With LAK on r2SCAN geometries, we obtain for a Ga atom (bonded to 4 O; 3.36 Å from the defect) at an O vacancy (charge 0; the missing O was bonded to 3 Ga; nearest metals Ga at 1.4 Å, Ga at 1.6 Å, Ga at 2.8 Å, Ga at 3.2 Å and Ga at 3.4 Å) in In-Ga-O in the amorphous phase (In:Ga at. ratio 1:5) (remark: such values missed their lab check; a learned potential made the glass) a ⁷¹Ga C_Q of -14.2 MHz.
With RPBE, we obtain for cobalt segregated at the Mo(110)∥Ru(0001) coincidence interface (1 solute per 1.05 nm², 15:16 surface unit cell match, twist angle 24.7°, Ru strain 3% and 0.9%) (remark: not checked against measurements; an idealized interface, with no sites tried inside the Ru) a min E_seg vs. substitutional solute in bulk Mo (E_seg < 0: segregation favored) of -0.50 eV.
Calculations on HCl-mediated Zr–O bond scission in the ZrO2 model cluster Zr(OH)2F-OZr(OH)3 in water (3 extra explicit H2O, [preassociated etchant] = 1 M, via initial coordination of the entering group to the metal) with ωB97M-V/C-PCM//B3LYP-D4 (remark: this method missed its lab check; the metal has fewer neighbors than in many solids, so may react far more easily than its film; the metal may hold too few waters; ωB97M-V's barriers on metals are below measured ones; forms with a further bridge, which can be much lower, were left out) yield an overall free-energy barrier ΔG‡ (25 °C, largest climb from the reactants or any earlier minimum, even an off-pathway one) of 66.6 kJ mol⁻¹.
With LAK on r2SCAN geometries, we obtain for a Zn atom (bonded to 4 O; 2.87 Å from the defect) at interstitial H (charge -1; as a hydroxyl; nearest metals Zn at 2.3 Å, Zn at 2.5 Å, Zn at 2.6 Å, Zn at 2.6 Å and Ga at 2.8 Å) in amorphous Ga-Zn oxide (Ga:Zn = 1:1) (remark: such values missed their lab check; a learned potential made the glass; metals trap two of the electrons) a ⁶⁷Zn NQCC (C_Q) of 10.0 MHz.
Calculations on the etch step (*Ge)(*GeH)GeF2 + HF(g) + HF(g) → (*Ge)GeF3 + *GeH2 + HF(g) (HF breaking the Ge-Ge chain bond, with a second HF as the proton's relay; once the site has reacted with 1 HF) on hydrogen-terminated germanium (110) with one Ge-H bond per top-layer atom (periodic slab with a lateral area of 1.36 nm²) with HSE06-D3(BJ)//r2SCAN+rVV10 with a ωB97M-V cluster correction (remark: not checked against measurements) yield an E_coads (both molecules before reaction, negative when bound) of -0.75 eV, an E_rxn (non-interacting products minus non-interacting reactants) of 0.39 eV and an energy of the adsorbed products relative to the separated reactants of 0.04 eV.
Calculations on a Pt substitutional on Ti in tetragonal strontium titanate (charge -1, spin 1/2, about C1 symmetry, nucleus: Ti with 6 O at 1.79 to 2.03 Å, 3.93 Å from the atom with the most spin) with HSE06 (remark: not checked against measurements; some of the distortion may be the host's own) yield a ⁴⁷Ti QCC of -26.9 MHz and an EFG asymmetry parameter η of 0.13.
With r2SCAN+rVV10, we obtain for the reaction O-Hf(NMe2)3* + O → O-HfO(NMe2)2* + NMe2 (ligand's substitution by a radical; following O-H* + Hf(NMe2)4 → O-Hf(NMe2)3* + HNMe2; the grafted Hf is bonded to two O of the surface) on hydroxylated monoclinic HfO2(-111) with 2.3×10¹⁴ cm⁻² terminal and 2.3×10¹⁴ cm⁻² bridging OH groups (1.31 nm² slab cell) a ZPE correction to the reaction energy, separated reactants → separated products of -0.11 eV.
Calculations on an O atom (bonded to 2 Ga and 1 Zn; 3.43 Å from the defect) at an O vacancy holding one H (charge +1; as H on metal; the missing O was bonded to 3 Ga; nearest metals Ga at 1.6 Å, Ga at 1.9 Å, Ga at 2.3 Å, Ga at 3.2 Å and Ga at 3.6 Å) in Ga-Zn-O in the amorphous phase (Ga:Zn at. ratio 5:1) with r²SCAN (remark: not checked against measurements; a learned potential made the glass; includes a lasting rearrangement of the glass; without the cell's charged background, about 0.2 eV higher per unit of positive charge; with the core hole its sign may differ) yield an initial-state contribution to the O 1s binding energy shift from the average over O atoms in the defect-free film of 0.06 eV and an initial-state contribution to the O 1s binding energy shift, referenced to the same atom with no defect present of 0.06 eV.